{"compound": "beta-Si3N4", "space_group": "P63/m", "system": "C on Si's site next to Ge on Si's site, net spin 0 μB at charge 0 and 1 μB at charge -1, in a metastable form at charge 0", "method": "DD-r2SCAN", "remark": "such values missed their lab check", "vertical photoionization energy (electron release from charge -1) [eV]": 4.00, "vertical emission energy if radiative (hole capture at charge -1) [eV]": 2.95}
{"compound": "ordered Hf0.5Zr0.5O2", "space_group": "#7", "system": "Ta_Hf-H_i, N↑ − N↓ equivalent to 0 μB at q = 0 and 1 μB at q = -1, higher-lying local minimum at q = -1", "method": "DFT-HSE06", "remark": "such energies were too low in their lab check", "vertical photoionization energy (electron release from charge -1) [eV]": 1.69}
{"compound": "cubic BN", "system": "Si_B, M_tot = 1 μ_B at q = 0, M_tot = 0 μ_B at q = -1", "method": "DFT-HSE06", "remark": "one charge is never the lowest (negative U); such energies were too low in their lab check", "vertical photoionization energy (electron release from charge -1) [eV]": 3.24, "vertical emission energy if radiative (hole capture at charge -1) [eV]": 2.55}
{"compound": "cubic GaAs", "system": "Ta_i, M_tot = 2 μ_B at q = +1, M_tot = 1 μ_B at q = 0", "method": "DFT-r2SCAN", "remark": "one charge would lose its carrier to a band; such energies were too low in their lab check", "vertical photoionization energy (electron release from charge 0) [eV]": 0.12, "vertical emission energy if radiative (hole capture at charge 0) [eV]": 0.84}
{"compound": "wurtzite GaN", "space_group": "P63mc", "system": "O on N's site next to a vacancy of N, net spin 0 μB at charge +2 and 1 μB at charge +1, in a metastable form at charge +2", "method": "DFT-r2SCAN", "remark": "the pair isn't bound at some charges; such energies were too low in their lab check", "vertical photoionization energy (electron release from charge +1) [eV]": 1.30, "vertical emission energy if radiative (hole capture at charge +1) [eV]": 1.07}
{"compound": "α-quartz GeO2", "space_group": "#152", "system": "P_Ge, M_tot = 1 μ_B at q = 0, M_tot = 0 μ_B at q = -1", "method": "DFT-r2SCAN", "remark": "one charge is never the lowest (negative U); such energies were too low in their lab check", "vertical photoionization energy (electron release from charge -1) [eV]": 2.08, "vertical emission energy if radiative (hole capture at charge -1) [eV]": 2.13}
{"compound": "monoclinic HfO2", "space_group": "#14", "system": "In_Hf-H_i, N↑ − N↓ equivalent to 1 μB at q = -1 and 0 μB at q = -2, higher-lying local minimum at q = -2", "method": "DD-r2SCAN", "remark": "one charge is never the lowest (negative U); a lower electronic state was found; the pair isn't bound at some charges; such values missed their lab check", "vertical photoionization energy (electron release from charge -2) [eV]": 1.11}
{"compound": "antiferrodistortive SrTiO3", "system": "W_Ti, M_tot = 0 μ_B at q = +2, M_tot = 1 μ_B at q = +1", "method": "DFT-HSE06", "remark": "depends on the cell's size; may include a distortion of the host itself; such energies were too low in their lab check", "vertical photoionization energy (electron release from charge +1) [eV]": 0.89, "vertical emission energy if radiative (hole capture at charge +1) [eV]": 2.46}
{"compound": "monoclinic ZrO2", "system": "Cu_Zr, M_tot = 2 μ_B at q = +1, M_tot = 1 μ_B at q = 0", "method": "HISS", "remark": "the same atoms are lower as another defect; the host also self-traps holes; such values missed their lab check", "vertical photoionization energy (hole release from charge +1) [eV]": 2.19}
{"compound": "Ga1 In1 O4 Zn1", "space_group": "#10", "system": "Hf_In-W_In, ordered cations, on the In site with 6 O neighbours (mean 2.19 Å) and the In site with 6 O neighbours (mean 2.19 Å), spin 1 μB at q = +3 and 2 μB at q = +2, metastable configuration at q = +3", "method": "DFT-HSE06", "remark": "the pair isn't bound at some charges; such energies were too low in their lab check", "vertical photoionization energy (electron release from charge +2) [eV]": 1.62, "vertical emission energy if radiative (hole capture at charge +2) [eV]": 1.40}
{"compound": "zinc-blende GaP", "space_group": "F-43m", "system": "Sb on Ga's site, net spin 0 μB at charge 0 and 1 μB at charge -1", "method": "DD-r2SCAN", "remark": "such values missed their lab check", "vertical photoionization energy (electron release from charge -1) [eV]": 0.51, "vertical emission energy if radiative (hole capture at charge -1) [eV]": 1.84}
{"compound": "4H-SiC", "space_group": "P63mc", "system": "vanadium (V, which isn't a vacancy) on Si's site next to a vacancy of C, on the hexagonal site of C and the hexagonal site of Si, net spin 0 μB at charge -1 and 1 μB at charge -2, in a metastable form at charge -2", "method": "DFT-r2SCAN", "remark": "such energies were too low in their lab check", "vertical photoionization energy (electron release from charge -2) [eV]": 0.42, "vertical emission energy if radiative (hole capture at charge -2) [eV]": 2.19}
{"compound": "tungstenite (WS2)", "space_group": "#194", "system": "H_i, N↑ − N↓ equivalent to 0 μB at q = +1 and 1 μB at q = 0, higher-lying local minimum at q = +1", "method": "HISS", "remark": "such values missed their lab check", "vertical photoionization energy (electron release from charge 0) [eV]": 1.42, "vertical emission energy if radiative (hole capture at charge 0) [eV]": 0.23}
{"compound": "anatase TiO2", "space_group": "I41/amd", "system": "Al on Ti's site, net spin 1 μB at charge 0 and 0 μB at charge -1", "method": "HISS", "remark": "the same atoms are lower as another defect; the host also self-traps holes; such values missed their lab check", "vertical photoionization energy (hole release from charge 0) [eV]": 3.13}
{"compound": "wurtzite AlN", "system": "Ir_Al, N↑ − N↓ equivalent to 2 μB at q = -2 and 1 μB at q = -3, higher-lying local minimum at q = -3", "method": "DFT-r2SCAN", "remark": "such energies were too low in their lab check", "vertical photoionization energy (electron release from charge -3) [eV]": 1.19, "vertical emission energy if radiative (hole capture at charge -3) [eV]": 3.71}
{"compound": "A-La2O3", "system": "substitutional vanadium on the La site, M_tot = 2 μ_B at q = 0, M_tot = 3 μ_B at q = -1", "method": "DFT-HSE06", "remark": "such energies were too low in their lab check", "vertical photoionization energy (electron release from charge -1) [eV]": 3.12}